DFT results

Q: What does revTPSS give for Mg₃NbAu₄ (space group No. 123)?
A: The N(E) within ~0.2 eV of EF is 0.416 states/eV per atom.

Task: estimate the GGA-PBEsol result for Sb₃GaN₄ (space group No. 156) (remark: without LO-TO splitting).
Answer: highest optical phonon frequency at Γ 655 cm-1

Q: What does OFR2 give for LiHf₂Cl₆ (space group No. 162) (under 1.5 GPa)?
A: The average volume per atom is 20 A^3/atom.

Task: estimate the GGA-PBEsol result for SnNi₃S₄ (space group No. 215).
Answer: enthalpy of formation -0.1 eV/atom